tetragonal SrBePF [P4/nmm] by r²SCAN => density ρ 3.73 g/cm^3, energy above the convex hull of competing phases -18 meV/atom, cohesion energy 4.60 eV per atom
triclinic Sc7TaB24O48 [P1] by r²SCAN => density ρ 2.81 g/cm^3, energy above the convex hull of competing phases 76 meV/atom, cohesion energy 6.82 eV per atom
Sc4Bi3 [I-43d] by r²SCAN+rVV10 => density ρ 7.68 g/cm^3, energy above the convex hull of competing phases 16 meV/atom, cohesion energy 4.27 eV per atom, DOS at E_F 0.33 per eV per atom
tetragonal Ag2InBSe4 [I-4] by r²SCAN => density ρ 5.81 g/cm^3, energy above the convex hull of competing phases 32 meV/atom, cohesion energy 3.38 eV per atom
rhombohedral Ag3ZnIn3 [R-3] by r²SCAN => density ρ 8.11 g/cm^3, energy above the convex hull of competing phases 49 meV/atom, cohesion energy 2.48 eV per atom, DOS at E_F 0.23 per eV per atom
cubic LaMn3V4O12 [Im-3] by r²SCAN+U => density ρ 5.54 g/cm^3
monoclinic RbTaO3 [C2/m] by r²SCAN => density ρ 6.27 g/cm^3, energy above the convex hull of competing phases -14 meV/atom, cohesion energy 6.30 eV per atom
KErBr4 [P2/c] by r²SCAN+rVV10 => density ρ 4.26 g/cm^3, energy above the convex hull of competing phases 42 meV/atom
Sc7Pt2S2 [Imm2] by r²SCAN => density ρ 5.89 g/cm^3, energy above the convex hull of competing phases 33 meV/atom, cohesion energy 5.44 eV per atom, DOS at E_F 0.74 per eV per atom
cubic Ru2MnSn [Fm-3m] by r²SCAN => density ρ 10.44 g/cm^3, energy above the convex hull of competing phases -96 meV/atom, cohesion energy 4.99 eV per atom, DOS at E_F 0.61 per eV per atom
LiBiSi2O6 [C2/c] by r²SCAN => density ρ 5.25 g/cm^3, energy above the convex hull of competing phases 28 meV/atom, cohesion energy 5.53 eV per atom
PrTh [R-3m] by r²SCAN+D4 => density ρ 9.16 g/cm^3, energy above the convex hull of competing phases 21 meV/atom, DOS at E_F 1.06 per eV per atom